Cl2SiSr3 (1 0 0) surface (Immm), thickness t = 12.2 Å
functional: DFT-PBEsol
remark: doubtful: the gap is so narrow that the bands may be crossed or inverted
calculated band-gap energy: 0.03 eV

Hg2Zn2S3Se (Cm), (010) surface, 6.0 Å film
functional: DFT-HSE06
calculated band-gap energy: 2.63 eV

InSe3Y (P21/m)
functional: HSE12
calculated band-gap energy: 2.61 eV

ClK2N2 (0 1 0) surface (C2/m), thickness t = 12.6 Å
functional: DFT-HSE06
calculated band-gap energy: 0.00 eV

SSe5Sn2Ta (Cm)
functional: r²SCAN+D3(BJ)-ATM
calculated band-gap energy: 0.00 eV

Nb5Ta8 (1 0 0) surface (P-1), thickness t = 15.7 Å
functional: HSE03
calculated band-gap energy: 0.00 eV

NSc6Sn2 (1 1 1) surface (Fm-3m), thickness t = 10.3 Å
functional: DFT-r2SCAN
calculated band-gap energy: 0.00 eV

CsZnAs (C2/m), (010) surface, 6.3 Å film
functional: r²SCAN+SOC
calculated band-gap energy: 1.05 eV

RuNiCu2 (R3m), (11-20) surface, 7.7 Å film
functional: DFT-HSE06
calculated band-gap energy: 0.00 eV

AlBiS2 (R-3m)
functional: DFT-HSE06
calculated band-gap energy: 0.00 eV

AlCoNbNi (1 1 0) surface (F-43m), thickness t = 8.3 Å
functional: DFT-r2SCAN
calculated band-gap energy: 0.00 eV

AlY4Zn, slab cut parallel to the (101) plane, around 10 angstroms thick, outermost yttrium swapped out for lutetium
functional: DFT-PBEsol
calculated band-gap energy: 0.00 eV

Cd3S2Te (11-20) surface (P3m1), thickness t = 4.3 Å
functional: DFT-PBEsol
calculated band-gap energy: 2.08 eV

H2Cd2O3 (P-3m1), sheet, 1 layer
functional: HISS
calculated band-gap energy: 3.28 eV

RhSi2Y2 (C2/m)
functional: r²SCAN+D3(BJ)
calculated band-gap energy: 0.00 eV

BrCl3I2Rb2Te (Cm)
functional: DFT-PBEsol
calculated band-gap energy: 1.79 eV